DFT results

formula & space group & functional & result \\
\hline
Ti6MoZn5 & #65 & r2SCAN meta-GGA & average QTAIM charge of Ti 1.14 e; average QTAIM charge of Mo -1.45 e; average QTAIM charge of Zn -1.08 e \\
NiPt2F11 & #72 & r2SCAN+U+rVV10 & average QTAIM charge of Ni 1.63 e; average QTAIM charge of Pt 2.20 e; average QTAIM charge of F -0.55 e \\
ScZr2Ag & #99 & r2SCAN meta-GGA & average QTAIM charge of Sc 1.21 e; average QTAIM charge of Zr 0.06 e; average QTAIM charge of Ag -1.33 e \\
Sc6GaTe3S2 & #12 & r2SCAN meta-GGA & average QTAIM charge of Sc 1.57 e; average QTAIM charge of Ga -2.07 e; average QTAIM charge of Te -1.34 e; average QTAIM charge of S -1.65 e \\
ordered Ba0.5Sr0.5PtAs & #164 & r2SCAN+rVV10 & average QTAIM charge of Ba 1.33 e; average QTAIM charge of Sr 1.45 e; average QTAIM charge of Pt -0.90 e; average QTAIM charge of As -0.49 e \\
Nd2Mn3Sb4S12 & #2 & r2SCAN meta-GGA & average QTAIM charge of Nd 1.95 e; average QTAIM charge of Mn 1.27 e; average QTAIM charge of Sb 1.29 e; average QTAIM charge of S -1.07 e \\
ReBr4 & #12 & r2SCAN+rVV10 & average QTAIM charge of Re 1.31 e; average QTAIM charge of Br -0.33 e \\
AgCr2Te4 & #227 & r2SCAN+rVV10 & average QTAIM charge of Ag 0.12 e; average QTAIM charge of Cr 0.98 e; average QTAIM charge of Te -0.52 e \\
LaAg5F8 & #119 & r2SCAN meta-GGA & average QTAIM charge of Ag 0.75 e; average QTAIM charge of La 2.37 e; average QTAIM charge of F -0.76 e \\
MgNi4Sn & #216 & r2SCAN meta-GGA & average QTAIM charge of Mg 1.63 e; average QTAIM charge of Ni -0.45 e; average QTAIM charge of Sn 0.19 e \\
C10H6CrO5 & #2 & r2SCAN+rVV10 & average QTAIM charge of Cr 1.19 e; average QTAIM charge of H 0.22 e; average QTAIM charge of C 0.37 e; average QTAIM charge of O -1.23 e \\
NaTbP2S6 & #2 & r2SCAN meta-GGA & average QTAIM charge of Na 0.89 e; average QTAIM charge of Tb 1.99 e; average QTAIM charge of P 1.37 e; average QTAIM charge of S -0.94 e \\
SmBi2O4I & #123 & r2SCAN meta-GGA & average QTAIM charge of Sm 2.25 e; average QTAIM charge of Bi 1.83 e; average QTAIM charge of O -1.32 e; average QTAIM charge of I -0.65 e \\
La5Ni2Cu & #140 & r2SCAN meta-GGA & average QTAIM charge of La 0.87 e; average QTAIM charge of Ni -1.42 e; average QTAIM charge of Cu -1.53 e \\
BaIrPd2In4 & #166 & r2SCAN meta-GGA & average QTAIM charge of Ba 1.23 e; average QTAIM charge of Ir -1.06 e; average QTAIM charge of Pd -0.71 e; average QTAIM charge of In 0.32 e \\
TaNiPdPt & I-4m2 & r2SCAN meta-GGA & average QTAIM charge of Ta 1.63 e; average QTAIM charge of Ni -0.14 e; average QTAIM charge of Pd -0.50 e; average QTAIM charge of Pt -1.00 e \\